1. reaction in water of the HF2⁻ anion with the silicon nitride model compound SiF3-NHSiH3 to break the Si–N bond, 6 added explicit waters, c(etchant) = 1 mol/L, along the associative path: B3LYP-D4/C-PCM (remark: this method missed its lab check; rough, as its top isn't a saddle; ωB97M-V's Si-N barriers are far below those from measured etch rates) free energy rise between the two structures that determine the ωB97M-V barrier (25 °C) 24.9 kJ/mol
2. bare Ge(100), with buckled dimers (p(2×2)), S atom (bonded to 2 C) of intact adsorbed thiophene, coverage 0.78 per nm²: PBEsol ΔSCF on r2SCAN+rVV10 geometries (remark: not checked against measurements; less sure, as electrons probably drifted into a level that the hole pulls down) core-level S 2p3/2 binding-energy shift (relative to S bonded to 2 C in gaseous thiophene) -2.34 eV
3. a-InGaZnO4 at a low density of 4.75 g/cm³, O atom (neighbours In at 2.08 Å (which has 5 O), In at 2.08 Å (5 O), In at 2.12 Å (5 O)), quenched, defect-free, sample ID 7, 1 eV broadening applied, energy calibrant: measured ZnO peak: r2SCAN with a full core hole (remark: such values missed their lab check; a learned potential made the glass) photon energy at which the O K-edge absorption cross section first reaches 0.25 Mb 531.38 eV, O K-edge XAS centroid (528–548 eV) 538.46 eV, energy position of peak 1 of 3 in the O K-edge X-ray absorption near-edge structure 533.0 eV, O K-edge photoabsorption peak location (no. 2 of 3) 539.9 eV, E_peak (O K-edge absorption, peak 3 of 3) 544.5 eV
4. sapphire (Al2O3), N_i center, q = +3: r2SCAN + T-matrix (remark: not checked against measurements; the defect's scattering is probably a little low; a charged defect's resonance can depend on the cell's size) lowest frequency of resonant phonon scattering, identified from phase shifts, sharp or broad 5.3 THz
5. (100) silicon with a 2×1 dimer reconstruction and every dimer atom singly F-terminated, etch step (*Si)2(*SiF)SiF + NF3(g) → (*Si)(*SiF)SiF2 + *Si(NF2) (NF3 breaking the Si-Si back bond), cell area 1.18 nm²: RPBE//r2SCAN+rVV10 (remark: not checked against measurements; other bonds change too) product energy relative to the separated reactants -0.66 eV
6. freestanding anatase (I41/amd) TiO2 (101) slab with 6 cation layers, bare 2×1 supercell of 39 Å² with 2 In substituting for Ti and 1 O vacancy, dopants in cation layer 2 from the surface: r2SCAN+rVV10 (remark: not checked against measurements) ⟨ECoN⟩ of In 5.4, average In bond length 2.103 Å, average Bader charge on the indium atoms 1.99 e, min. In–In pair distance 3.10 Å, min. V_O–In spacing 1.81 Å, mean change of the bond vectors well away from the dopants 0.03 Å
7. SiF3–OSi(OH)3 + H2O (aqueous Si–O cleavage, SiO2 cluster model), 6 additional explicit water molecules, pure water, associative mechanism: ωB97M-V/SMD//B3LYP-D4 (remark: this method missed its lab check) ΔG‡ at 25 °C (maximum rise in G from the reactants or any prior minimum) 28.3 kJ/mol, log10 of the pseudo-first-order Eyring rate constant per bond in s⁻¹ at 25 °C in pure water 7.8
8. InAlP2 (P-4m2) with Be on 3.12% of the In sites (3.4×10²⁰ cm⁻³), ordered alloy, periodic array of neutral dopants, at the undoped r2SCAN lattice, no spin-orbit coupling: TASK on r2SCAN geometries (remark: not checked against measurements) EV − EF 0.149 eV, Fermi level position below the conduction band minimum 2.724 eV
9. Tm-substituted m-phase Hf0.5Zr0.5O2 (P21/c) with a Tm cation fraction of 6.25% and a compensating O-vacancy fraction of 1.56%, zero stress, one Hf15Zr15Tm2O63 special quasirandom structure (SQS): r2SCAN+rVV10 unit-cell angle β 99.2 deg, volume per cation site 35.05 Å^3
10. α-cristobalite SiO2(101) with 4.9 single silanols per nm², band of the bend of OH bonded to Si (the lower in wavenumber of 2 such; one mode per cell) at the reacting site before the step O-Ru(EtCp)* + N2H4 → O-Ru(NHNH2)* + EtCpH (earlier: Ru(EtCp)(dmpd) binds at O-H and loses dmpd as Hdmpd; dmpd = 2,4-dimethylpentadienyl), 1.6 nm² cell: rev-vdW-DF2 (remark: not checked against measurements) out-of-plane IR intensity per cell 5.8 km/mol
11. Sb_i in amorphous Ru50Ta50, atom relaxed after insertion at the largest voids, unweighted mean over sites: r²SCAN (remark: this method missed its lab check; a learned potential made the glass; single hops understate the barrier to diffusion) activation energy of the lowest-barrier elementary jump 1.67 eV
12. aqueous cleavage of the Zn-O bond of Zn(OH)(H2O)2-OIn(OH)2(H2O) (a cluster model of an oxide of In, Ga, Zn or Sn, such as IGZO or ITO) by HF with H3O⁺, pathway with the new ligand coordinating to the metal first, 3 additional explicit waters, preformed etchant complex at 1 mol/L: ωB97M-V/SMD//B3LYP-D4 (remark: this method missed its lab check; includes the metal's uptake of water; the metal may hold too few waters; forms with a further bridge, which can be much lower, were left out) G(reactant complex) − G(separated reactants) at 25 °C -110.9 kJ/mol, first transition-state free energy referenced to the reactants at infinite separation (zinc–fluorine bond formation, 25 °C) -102.0 kJ/mol, relative free energy of the pre-cleavage intermediate carrying a new non-aqua ligand on the metal (25 °C, sum of isolated reactants set to zero) -118.6 kJ/mol, Gibbs energy of the Zn–O cleavage transition state (TS2) at 25 °C measured from the reactants at infinite separation -83.8 kJ/mol, relative free energy of the product complex (PC) at 25 °C, with the sum of the isolated reactants set to zero -98.7 kJ/mol